DFT results

Q: What does r2SCAN give for neutral tellurium on the tin site (6-fold site) in Sn₂SrTe₃ (space group #26) (24-atom cell, from the pure elements)?
A: The formation energy is 1.48 eV.

Task: estimate the LDA result for neutral sulfur on the tellurium site (site 1 of 5) in Ge₇S₂Te₅ (space group #8) (56-atom cell, from the pure elements) (remark: doubtful: it includes the strain energy of another functional's geometry).
Answer: formation energy -0.14 eV

Q: What does r2SCAN give for neutral yttrium on the platinum site in Al₃Pt₂Y (space group #164) (54-atom cell, from the pure elements)?
A: The formation energy is 3.42 eV.

Task: estimate the PET-OMat-S (machine-learned potential) result for a neutral niobium-site vacancy (next to 3 S and 3 Se) in Sn₂Nb₂S₇Se (space group #156) (36-atom cell, from the pure elements) (remark: doubtful: it includes the strain energy of another functional's geometry).
Answer: formation energy 3.88 eV

Q: What does HSE06 give for a neutral H interstitial in RuNiAl12 (space group Amm2) (28-atom cell, from the pure elements) (remark: doubtful: it includes the strain energy of another functional's geometry)?
A: The formation energy is 0.82 eV.

Q: What does BEEF-vdW give for a neutral tungsten-site vacancy in WB₄ (space group #194) (40-atom cell, W-rich) (remark: doubtful: it includes the strain energy of another functional's geometry)?
A: The formation energy is 5.82 eV.

Q: What does PBEsol give for a neutral phosphorus-site vacancy (site 3 of 4) in In₆P₄AsSb (space group #5) (36-atom cell, from the pure elements)?
A: The formation energy is 2.30 eV.

Task: estimate the HSE06+D3(BJ) result for neutral antimony on the sulfur site (6-fold site) in InSbSTe₂ (space group #1) (30-atom cell, from the pure elements) (remark: doubtful: it includes the strain energy of another functional's geometry).
Answer: formation energy 1.37 eV

Q: What does r2SCAN give for a neutral W vacancy (site 2 of 2) in Ta3W2N5 (space group Amm2) (50-atom cell, from the pure elements)?
A: The formation energy is -2.16 eV.

Q: What does MACE-MPA-0 (machine-learned potential) give for a neutral nitrogen-site vacancy (site 3 of 8) in AlGa₆InN₈ (space group #156) (48-atom cell, from the pure elements)?
A: The formation energy is 3.34 eV.

Task: estimate the HSE06 result for a neutral lanthanum-site vacancy in LaCaPTe (space group #160) (28-atom cell, from the pure elements) (remark: doubtful: it includes the strain energy of another functional's geometry).
Answer: formation energy 8.02 eV

Task: estimate the r2SCAN+SOC result for a neutral nitrogen-site vacancy (next to 3 Hf, 1 Nb and 2 Zr) in NbZrHf₂N₄ (space group #119) (32-atom cell, from the pure elements) (remark: doubtful: it includes the strain energy of another functional's geometry).
Answer: formation energy 3.03 eV

Task: estimate the r2SCAN+D3(BJ)-ATM result for a neutral calcium-site vacancy in Ca₄Sb₂S (space group #122) (28-atom cell, from the pure elements).
Answer: formation energy 3.44 eV

Task: estimate the PBEsol result for a neutral Cu vacancy in Ti2CuAl (space group Pmmm) (32-atom cell, from the pure elements).
Answer: formation energy 2.03 eV

Q: What does vdW-DF2 give for a neutral Mg interstitial in Mg3Cd5S6Se2 (space group Cm) (32-atom cell, from the pure elements) (remark: doubtful: it includes the strain energy of another functional's geometry)?
A: The formation energy is 1.70 eV.

Q: What does HSE06 give for a neutral phosphorus-site vacancy (site 1 of 3) in Al₇P₆As (space group #44) (28-atom cell, from the pure elements) (remark: doubtful: it includes the strain energy of another functional's geometry)?
A: The formation energy is 4.50 eV.

Q: What does PBEsol give for a neutral Li interstitial in InGa7Sb8 (space group Pmm2) (32-atom cell, from the pure elements) (remark: doubtful)?
A: The formation energy is -0.31 eV.

Task: estimate the r2SCAN+rVV10 result for a neutral titanium-site vacancy in TiScN (space group #62) (24-atom cell, from the pure elements).
Answer: formation energy 3.05 eV

Task: estimate the AM05 result for a neutral Mo-on-Nb antisite (site 2 of 2) in Nb3MoN4 (space group P-6m2) (32-atom cell, from the pure elements) (remark: doubtful: it includes the strain energy of another functional's geometry).
Answer: formation energy 1.93 eV

Task: estimate the r2SCAN+rVV10 result for a neutral Br vacancy in SnClBr (space group Pnma) (24-atom cell, from the pure elements).
Answer: formation energy 3.17 eV

Task: estimate the BLYP result for neutral magnesium on the calcium site in InMgCa (space group #157) (27-atom cell, from the pure elements) (remark: doubtful: it includes the strain energy of another functional's geometry).
Answer: formation energy 0.80 eV

Q: What does PBEsol give for a neutral zinc-site vacancy (site 3 of 5) in GaZn₇La₂ (space group #115) (30-atom cell, from the pure elements)?
A: The formation energy is 0.99 eV.

Task: estimate the PBEsol result for a neutral arsenic-site vacancy (site 4 of 4) in Al₅InAs₆ (space group #146) (24-atom cell, from the pure elements) (remark: doubtful).
Answer: formation energy 3.31 eV

Q: What does r2SCAN give for the neutral helium interstitial in VRb₂Br₆ (space group #225) (36-atom cell, from the pure elements) (remark: doubtful: it includes the strain energy of another functional's geometry)?
A: The formation energy is 0.37 eV.